Simulation summary

Q: What does PET-MAD, anharmonic (SCPH), on a structure that the potential relaxed and DFT didn't give for KCdSb (P4/nmm) (temperature: 600)?
A: The static ω_min in the supercell (SCPH, ML potential, T = 600 K) is 19 cm-1, the SCPH static frequency of the lowest cell-doubling phonon at 600 K with an MLIP is 19 cm-1, the lowest static optical phonon frequency at Γ (SCPH, ML potential, 600 K) is 51 cm-1, the anharmonicity measure σ including zero-point motion at 600 K from SCPH with a machine-learned potential is 0.42, the volume at 600 K from SCPH with a machine-learned potential is 33.62 Å³ per atom and the vibrational contribution to the free energy at 600 K by SCPH with a machine-learned force field (MLFF) is -242.8 meV/atom.

Q: What does PET-MAD, anharmonic (SCPH), on a structure that the potential relaxed and DFT didn't give for BaCd2Sb2 (P-3m1) (temperature: 600)?
A: The static ω_min in the supercell (SCPH, ML potential, T = 600 K) is 15 cm-1, the SCPH static frequency of the lowest cell-doubling phonon at 600 K with an MLIP is 22 cm-1, the lowest static optical phonon frequency at Γ (SCPH, ML potential, 600 K) is 42 cm-1, the anharmonicity measure σ^A at 600 K (SCPH, MLIP) is 0.39, the volume at 600 K from SCPH with a machine-learned potential is 33.65 Å³ per atom and the vibrational contribution to the free energy at 600 K by SCPH with a machine-learned force field (MLFF) is -249.5 meV/atom.

Q: What does PET-OMAD, anharmonic (SCPH), on a structure that the potential relaxed and DFT didn't give for AgSn4Te4I (I4/m) (temperature: 600)?
A: The static ω_min in the supercell (SCPH, ML potential, T = 600 K) is 17 cm-1, the SCPH static frequency of the lowest cell-doubling phonon at 600 K with an MLIP is 22 cm-1, the lowest static optical phonon frequency at Γ (SCPH, ML potential, 600 K) is 27 cm-1, the static frequency of the lowest Γ-point optical phonon, if polar, at 600 K from SCPH with a machine-learned potential is 27 cm-1, the anharmonicity measure σ^A at 600 K (SCPH, MLIP) is 0.51 and the volume at 600 K from SCPH with a machine-learned potential is 31.49 Å³ per atom.

Q: What does PET-MAD, anharmonic (SCPH), on a structure that the potential relaxed and DFT didn't give for Mg2AgSbTe (P3m1) (temperature: 600)?
A: The static ω_min in the supercell (SCPH, ML potential, T = 600 K) is -7 cm-1, the SCPH static frequency of the lowest cell-doubling phonon at 600 K with an MLIP is -7 cm-1, the lowest static optical phonon frequency at Γ (SCPH, ML potential, 600 K) is 34 cm-1, the static frequency of the lowest Γ-point optical phonon, if polar, at 600 K from SCPH with a machine-learned potential is 34 cm-1, the anharmonicity measure σ^A at 600 K (SCPH, MLIP) is 0.49 and the volume at 600 K from SCPH with a machine-learned potential is 27.40 Å³ per atom.

Task: estimate the PET-OMat, anharmonic (SCPH), on a structure that the potential relaxed and DFT didn't result for AgPb3SbTe5 (R3m) (temperature: 600).
Answer: static ω_min in the supercell (SCPH, ML potential, T = 600 K) -3 cm-1, SCPH static frequency of the lowest cell-doubling phonon at 600 K with an MLIP -3 cm-1, lowest static optical phonon frequency at Γ (SCPH, ML potential, 600 K) 18 cm-1, static frequency of the lowest Γ-point optical phonon, if polar, at 600 K from SCPH with a machine-learned potential 18 cm-1, anharmonicity measure σ^A at 600 K (SCPH, MLIP) 0.59 and volume at 600 K from SCPH with a machine-learned potential 34.34 Å³ per atom

Q: What does PET-OMAD, anharmonic (SCPH), on a structure that the potential relaxed and DFT didn't give for Au2HgAs2 (Cmcm) (temperature: 600)?
A: The static ω_min in the supercell (SCPH, ML potential, T = 600 K) is 3 cm-1, the SCPH static frequency of the lowest cell-doubling phonon at 600 K with an MLIP is 3 cm-1, the lowest static optical phonon frequency at Γ (SCPH, ML potential, 600 K) is 15 cm-1, the anharmonicity measure σ^A at 600 K (SCPH, MLIP) is 0.43, the volume at 600 K from SCPH with a machine-learned potential is 24.45 Å³ per atom and the vibrational contribution to the free energy at 600 K by SCPH with a machine-learned force field (MLFF) is -249.5 meV/atom.